Simulation summary

formula	space group	system	method	film's refractive index n at 325 nm	film's extinction coefficient k at 325 nm
SrCu3Sn4O12	Im-3	gap: HSE06, wavelength: 325, period: 89, width: 27, height: 134	r²SCAN+U with the gap of HSE06, with independent particles	2.48	0.07